First-principles data

Within hybrid DFT (HSE06), the N_O–N_O complex in rutile GeO₂ (No. 136) (charge +1, spin 1/2, about C1 symmetry, nucleus: Ge with 5 O at 1.84 to 1.93 Å and 1 N at 1.93 Å, 1.93 Å from the atom with the most spin) (remark: this charge is never the stable one; the sign means little, as η is near 1) is found to have a germanium-73 quadrupole coupling constant (QCC) of -27.8 MHz and a quadrupole asymmetry parameter of 0.97.
the reaction Al(CH₃CH(CH₂)CH₃)2(CH₂CHCH₂)* = Al(CH₃CH(CH₂)CH₃)2* + CH₂CHCH₂* on the NiAl(100) surface terminated by Al was studied in optB88-vdW//rev-vdW-DF2 (remark: this method puts whole depositions too far uphill), where its reaction energy at infinite separation of the adsorbed species equals -0.51 eV.
The band of the antisymmetric C-H stretch of CH3 bonded to C (2 modes per cell) at the reacting site after the step O-H* + Hf(MeCp)2Me(OMe) → O-Hf(MeCp)Me(OMe)* + MeCpH on α-cristobalite SiO2(101) with 4.9 single silanols per nm² (1.6 nm² cell) was studied in rev-vdW-DF2 (remark: not checked against measurements; the product may have lower forms), where its IR band intensity per simulation cell (electric field along the surface normal) equals 11 km/mol.
Within rev-vdW-DF2, an ordered monolayer of the carboxylic acid C8H8O2 (R-COOH → RCOO* + ½ H2, R = benzyl) on bare TiN(100) (3.2 molecules per nm², 2 per cell) (remark: this kind of calculation missed its lab check) is found to have a monolayer height, measured from the uncoated surface's highest atom to the molecules' highest atom with H omitted of 6.3 Å.
An O atom (bonded to 4 In; 2.74 Å from the defect) at an O vacancy with one H 3.5 Å away (charge -1; as H on metal; the missing O was bonded to 2 In and 1 Ga; the metals nearest to the vacant site are In at 1.7 Å, In at 1.8 Å, In at 2.1 Å, In at 3.0 Å and In at 3.6 Å) in amorphous InGaZnO_x (In/Ga/Zn molar ratio 4/1/1) was studied in DFT (r2SCAN) (remark: not checked against measurements; a learned potential made the glass; it may ionize in a larger cell; metals trap two of the electrons, and in HSE06 such forms are almost never as stable as charge +1; without the cell's charged background, about 0.2 eV higher per unit of positive charge; with the core hole its sign may differ), where its O 1s BE shift (initial state only) vs. mean O BE of the defect-free film equals 0.29 eV and its initial-state O 1s core-level shift (CLS) from the same atom's binding energy in the pristine structure equals -0.02 eV.
Within DFT (r2SCAN), the Ti_Si–Mg_Si complex in β-Si₃N₄ (No. 176) (charge -1, C1 symmetry, local vibrational mode: the 3rd highest of 4, mostly of atoms other than the defect's Mg, in a phonon gap) is found to have a mode kinetic energy fraction on N at 1.93 Å from the defect's Mg of 0.34, a kinetic energy distribution (KED) fraction for one nitrogen atom in the vicinity of the defect of 0.23, a kinetic energy distribution (KED) fraction for one titanium atom in the vicinity of the defect of 0.10, a fraction of the mode's kinetic energy localized on the defect's Mg atom of 0.03 and a kinetic energy distribution (KED) fraction for one silicon atom in the vicinity of the defect of 0.03.
An O atom (bonded to 3 In and 1 Zn at 2.00 to 2.23 Å) in non-crystalline In-Zn oxide of metal composition In:Zn = 5:1 (defect-free, quenched sample 3) was studied in r2SCAN with semicore states (remark: such values missed their lab check; a learned potential made the glass), where its C_Q(¹⁷O) equals -3.01 MHz.
An In atom (bonded to 3 O and 1 H; to 4 O without the defect; 1.82 Å from the defect) at an O vacancy holding one H (charge +1; as H on metal; the missing O was bonded to 2 In and 1 Ga; nearest metals Ga at 1.9 Å, In at 1.9 Å, In at 2.5 Å, Ga at 2.9 Å and Zn at 3.0 Å) in amorphous InGaZnO_x (In/Ga/Zn molar ratio 2/3/1) was studied in HSE06 on r2SCAN geometries (remark: such values missed their lab check, which had only other elements; a learned potential made the glass; the sign means little, as η is near 1), where its QCC C_Q for In-115 equals -315 MHz.
Within HISS, near-interface Ga vacancy in a pseudomorphic Al₀.₂₅Ga₀.₇₅N/GaN(0001) heterostructure (3.6 Å into the GaN from interface 1, the Ga face, (0001), of GaN against Al0.25Ga0.75N, at a site bonded to 4 N) (remark: one site in one model; a metastable level in HSE06; the defect moves or rebonds away from this site; a broken-symmetry spin state; the same calculation in HSE06 missed its lab check) is found to have an ε(+2/+1) − E_VBM, GaN of 0.32 eV.
Within TASK, an O vacancy near the interface of orthorhombic Hf₀.₅Zr₀.₅O₂(100) on amorphous Al₂O₃ (2.8 Å into the orthorhombic Hf0.5Zr0.5O2 from interface 2, at a site bonded to 2 Hf + 2 Zr) (remark: one site in one model; shallow levels aren't counted) is found to have a preferred charge state with EF at the top of the valence band of orthorhombic Hf₀.₅Zr₀.₅O₂ of 2 e and an equilibrium defect charge state for EF at the orthorhombic Hf₀.₅Zr₀.₅O₂ CBM of -2 e.
an extra Mo atom in amorphous SiO2 of ordinary density, built by bond switching (charge +2, mean over cells' lowest sites) was studied in DFT (r2SCAN) (remark: the glass is a bond-switching model), where its q_Bader(Mo) equals 1.51 e and its N↑ − N↓ equals 4 Bohr magnetons.
interstitial O in amorphous In-Ga-Zn oxide (In:Ga:Zn = 5:1:3) (at a site where it rests at charge 0 as a peroxide ion, with O bonded to Zn at 1.97 Å, In at 2.35 Å, and O bonded to In at 2.11 Å, In at 2.16 Å) was studied in DFT (r2SCAN) (remark: a learned potential made the glass; not checked against measurements, and a related check on crystals missed; a single hole may be bound too weakly; one site in one model), where its Ec − ε(-/2-) equals 0.57 eV and its ε(-/2-) − Ev equals 0.39 eV.
The F_O–F_O complex in zircon-type HfSiO₄ (charge +1, spin 1/2, about C2 symmetry, nucleus: O with 1 Si at 1.63 Å and 2 Hf at 2.13 to 2.31 Å, 3.22 Å from the atom with the most spin, mean of 2 alike) was studied in r2SCAN on HSE06 geometries (remark: this charge is never the stable one; the sign means little, as η is near 1), where its ¹⁷O nuclear quadrupole coupling e²Qq/h equals -2.84 MHz.
The Mn-F pair (Mn on Al's site and F off-centre on a vacant Al site) in Al (No. 225) (108-site supercell, 4.26 Å apart, on lattice sites 2.82 Å apart, sharing no host neighbours, F beside 3 Al) was studied in PBEsol on rescaled r2SCAN geometries (remark: the same calculation in r2SCAN missed its lab check on indium's pairs in Cu and Ag; may include binding to the vacancy beside F; may not be converged with the k-mesh), where its binding energy (positive for attraction) equals -0.123 eV.
Within DFT (r2SCAN), N_O in cubic Y₂O₃ (No. 206) (net spin 1 μB at charge 0 and 0 μB at charge -1) (remark: such barriers missed their lab check, and real ones can be far lower) is found to have a classical barrier for electron capture at charge state 0 (configuration-coordinate diagram) of 0.96 eV and a nonradiative electron capture barrier in the Marcus approximation, charge state 0 before capture of 0.99 eV.
The W_Hf–Al_Zr complex in Hf1 O4 Zr1 (No. 7) (polar orthorhombic phase, Hf and Zr in alternate (001) planes, charge 0, spin 1/2, about C1 symmetry, nucleus: Zr with 7 O at 2.03 to 2.31 Å, 3.45 Å from the atom with the most spin) was studied in PBEsol on HSE06 geometries, where its Voronoi spin population of the atom equals 0.003 electrons.